Simulation summary

According to DFT-r2SCAN, a Ge dangling bond with mixed back-bonding (two Si, one Ge) near SiO$_2$-covered relaxed Si$_{0.5}$Ge$_{0.5}$(001) (0.9 Å into the Si0.5Ge0.5 from interface 1, total charge 0, reaction: Ge• + H2S → Ge-SH + H) (remark: one path at one site in one model; the released atom ends up bonded, not free; not checked against measurements) has a reaction energy of 0.29 eV.
At the DFT-HSE06 level, a Si dangling bond (backed by two Si and one Ge, a model of the Pb1 centre) near the interface of SiO$_2$ on Si$_{0.75}$Ge$_{0.25}$(001) with the in-plane lattice parameter of the Si$_{0.75}$Ge$_{0.25}$ fixed to that of Si (1.0 Å into the Si0.75Ge0.25 from interface 1, total charge 0, reaction: Si-F + H2O → Si-OH + HF) (remark: one path at one site in one model; not checked against measurements) shows a reaction energy of 0.35 eV.
According to HISS, a regular aluminum–oxygen bond near the interface of amorphous Al$_2$O$_3$ on monolayer MoS$_2$ (2.1 Å into the amorphous Al2O3 from interface 1, total charge 0, reaction: among the atoms of Al-O + HF, a step that breaks Al-O, Al-O, Al-O and O-H and forms Al-O, Al-O and O-H) (remark: one path at one site in one model; may include a change elsewhere in the stack; not checked against measurements) has a reaction energy of -0.36 eV.
At the HISS level, a Ge dangling bond with mixed back-bonding (two Si, one Ge) near SiO$_2$-covered relaxed Si$_{0.25}$Ge$_{0.75}$(001) (0.9 Å into the Si0.25Ge0.75 from interface 1, total charge 0, reaction: Ge-H + H2O → Ge-OH + H2) (remark: one path at one site in one model; the reactants have a lower arrangement; the products have a lower arrangement; not checked against measurements) shows a reaction energy of 0.95 eV.
At the r2SCAN+rVV10 level, a threefold-coordinated As with a dangling bond (bonded to one Al, one Ga and one In) near the interface of Al$_2$O$_3$ on As-terminated (001) In$_{0.5}$Ga$_{0.5}$As (1.1 Å into the In0.5Ga0.5As from interface 1, the upper As-terminated (001) face of In0.5Ga0.5As against Al2O3, total charge 0, reaction: As-H + H′2 → As-H′ + HH′) (remark: one path at one site in one model; an end point may not be fully relaxed; the path dips below its end; not checked against measurements) shows a reaction energy of 0.00 eV.
According to r2SCAN+rVV10, the •Ge≡Ge3 defect near the GeO$_2$/Ge(001) interface (1.5 Å into the Ge from interface 2, total charge 0, reaction: Ge• + HCl → Ge-Cl + H) (remark: one path at one site in one model; the released atom ends up bonded, not free; an end point may not be fully relaxed; the path dips below its start; the reactants have a lower arrangement; not checked against measurements) has a reaction energy of 0.01 eV.